Computed values

formula, space group, method, result
Cs4TeSeS4, Cm, r²SCAN, mean distance from Se to its 2 nearest neighbours 2.235 Å; mean distance from Te to its 2 nearest neighbours 2.409 Å
As4O2Se3S, P1, r2SCAN+D3(BJ), mean distance from Se to its 2 nearest neighbours 2.467 Å
Ag2B2TeSe3, C2, HSE06, mean distance from Se to its 2 nearest neighbours 2.078 Å; mean distance from Te to its 2 nearest neighbours 2.301 Å
Sr2As2O2Se3, C2/m, r²SCAN, mean distance from Se to its 2 nearest neighbours 2.742 Å
Na2CdGeSeS3, Cm, PBEsol, mean distance from Se to its 2 nearest neighbours 2.536 Å; mean distance from S to its 2 nearest neighbours 2.403 Å
Pb3Zn2Se2Te3, Cm, PBEsol, mean distance from Se to its 2 nearest neighbours 2.442 Å
Ba2Ga2Al2Se3S5, P1, r²SCAN, mean distance from Se to its 2 nearest neighbours 2.406 Å
K4Pt2Se3S, C2, r²SCAN, mean distance from Se to its 2 nearest neighbours 2.489 Å; mean distance from S to its 2 nearest neighbours 2.384 Å